HSE06 (relaxed in HSE06) + transition-state theory with r²SCAN prefactors gives an O vacancy in amorphous In-Ga oxide (In:Ga = 3:1) (mean over sites) (remark: a learned potential made the glass; not checked against measurements; leaves out hops that are too fast for the theory, which lowers the mean) a log10(rate/s⁻¹) at T = 100 °C, vacancy migration by the lowest-barrier single hop, charge +2 of 5.8. DFT-r2SCAN gives a Ga atom (bonded to 4 O; 3.26 Å from the defect) at an O vacancy (charge 0; the missing O was bonded to 1 In and 2 Ga; nearest metals Ga at 1.5 Å, In at 1.6 Å, Ga at 2.6 Å, Ga at 3.3 Å and In at 3.4 Å) in amorphous In-Ga oxide (In:Ga = 1:1) (remark: such values missed their lab check; a learned potential made the glass) a ⁷¹Ga quadrupole coupling C_Q (eQV_zz/h) of 16.4 MHz and an EFG tensor asymmetry of 0.61. r²SCAN with semicore states gives a Zn atom (bonded to 4 O at 1.91 to 2.12 Å) in a-Ga-Zn-O (cation ratio Ga:Zn = 1:5) (undefected host, quenched structure no. 4) (remark: such values missed their lab check; a learned potential made the glass) a nuclear quadrupole coupling constant C_Q of ⁶⁷Zn of 24.6 MHz. DD-PBE0 on HSE06 geometries predicts that C on N's site next to Si on N's site in beta-Si3N4 (P63/m) (charge +1, spin 1/2, on the N site with 3 Si at a mean 1.73 Å and the N site with 3 Si at a mean 1.73 Å, about C1 symmetry, nucleus: Si with 3 N at 1.71 to 1.72 Å and 1 Si at 2.21 Å, 2.21 Å from the atom with the most spin) (remark: this charge is never the stable one) has a site spin magnetisation (Voronoi-cell integration) of 0.031 electrons. binary-encounter-Bethe (BEB) theory on G0W0 levels//ωB97X-D3(BJ) gives gaseous BeMe (name: methylberyllium) (remark: not checked against measurements) a total electron ionization cross section at 8 eV of 0.0106 Å², a total electron ionization cross section at 10 eV of 0.361 Å², a total electron ionization cross section at 12 eV of 0.712 Å², a total electron ionization cross section at 15 eV of 1.50 Å², a total electron ionization cross section at 20 eV of 2.90 Å² and a total electron ionization cross section at 30 eV of 4.59 Å². HSE06 on r²SCAN geometries predicts that an O atom (bonded to 2 In and 2 Zn; 2.54 Å from the defect) at an O vacancy (charge 0; the missing O was bonded to 3 In and 1 Zn; nearest metals In at 1.9 Å, Zn at 2.3 Å, In at 2.4 Å, In at 2.5 Å and Zn at 2.8 Å) in amorphous InGaZnO_x (In/Ga/Zn molar ratio 2/1/3) (remark: such values missed their lab check; a learned potential made the glass; it may ionize in a larger cell) has a ¹⁷O quadrupolar coupling constant C_Q of 2.08 MHz. RPBE on rescaled r²SCAN geometries predicts that the Arᵢ defect in Ir (#225) (at 1 bar Ar, assuming no compound formation) (remark: not checked against measurements; the small cell strains the interstitial, raising its energy) has a log10 of the equilibrium concentration of dissolved Ar in atoms per host atom at 100 °C of -218.1, a log10 of the equilibrium concentration of dissolved Ar in atoms per host atom at 400 °C of -124.1 and a log10 of the equilibrium concentration of dissolved Ar in atoms per host atom at 800 °C of -80.5. HSE06 on r²SCAN geometries gives an O atom (bonded to 1 In, 1 Ga and 1 Zn; 2.82 Å from the defect) at an O vacancy (charge 0; the missing O was bonded to 2 Ga and 1 Zn; nearest metals Zn at 1.5 Å, Ga at 1.8 Å, Ga at 2.1 Å, Zn at 3.1 Å and Zn at 3.3 Å) in amorphous InGaZnO_x (In/Ga/Zn molar ratio 1/1/2) (remark: such values missed their lab check; a learned potential made the glass; includes a lasting rearrangement of the glass) a ¹⁷O quadrupolar coupling constant C_Q of 5.92 MHz.